When a freestanding anatase (I41/amd) TiO2 (101) slab with 4 cation layers (biaxial strain ε = -2%, bare surfaces) is calculated with HSE06 on r2SCAN+rVV10 geometries (remark: not checked against measurements; these methods wrongly put other TiO2 phases below rutile), the energy relative to the bulk rutile (P42/mnm) phase without strain is 97.1 meV per cation and the energy of the equally strained crystal that it was cut from relative to the bulk rutile (P42/mnm) phase without strain is -68.2 meV per cation.